| formula | space group | system | functional | atomic volume [Å³/atom] |
|---|---|---|---|---|
| Ca3LaFe4C4 | I4mm | -1% biaxial strain in the (100) plane | PBEsol | 15.5 |